Calculated properties

At the r2SCAN+rVV10 level, a surface Ti atom (bonded to 5 N, and to Cl of the adsorbate; 0.1 Å below the adsorbate-free surface's top heavy atom; one of 2 alike) beside intact adsorbed SiMe2Cl2 on clean TiN(100) surface (coverage = 0.86/nm2) (remark: partly dissociated, with a bond stretched by over 18%; at best metastable, as a reacted form is lower) shows a minimum bond distance r_min(Ti–N) of 2.02 Å, a Ti-N bond length (max) of 2.27 Å and a length of the Ti-Cl bond to the adsorbed species of 2.51 Å.